Crystal	Space group	Case	Theory	Result
HfW3Mo2N6	C2/m	-1.2% biaxial strain in the (001) plane	DFT-PBE	d_max from Mo to its first coordination shell 2.264 Å; ε_zz (z normal to the (001) plane) 0.656 %
molybdenum hemicarbide (Mo2C)	Pbcn	+3% (001) biaxial strain	DFT-PBE	d_max from Mo to its first coordination shell 2.161 Å; ε_zz (z normal to the (001) plane) -2.303 %
tungsten molybdenum nitride (WMoN2)	Imm2	-	DFT (r2SCAN)	d_max from Mo to its first coordination shell 2.211 Å
molybdenum tungsten sulfide (Mo3WS8)	Imm2	+1% (010) biaxial strain	PBE+D3(BJ)	d_max from Mo to its first coordination shell 2.414 Å; ε_zz (z normal to the (010) plane) -0.325 %
chromium molybdenum oxide (CrMoO6)	P21/m	-0.75% (001) biaxial strain	rev-vdW-DF2	d_max from Mo to its first coordination shell 1.913 Å; ε_zz (z normal to the (001) plane) 1.137 %
MoCrB8	C2/m	at 3 GPa	DFT-PBE	d_max from Mo to its first coordination shell 2.304 Å; volumetric change -1.089 %
MoReS2Se2	Cm	under uniaxial strain of -1.6% in the [010] direction	PBE+D3(BJ)	d_max from Mo to its first coordination shell 2.566 Å; mean transverse normal strain 0.401 %
B19 MoIr	-	under uniaxial strain of +2% in the [010] direction	DFT (r2SCAN)	d_max from Mo to its first coordination shell 2.817 Å; mean transverse normal strain -0.436 %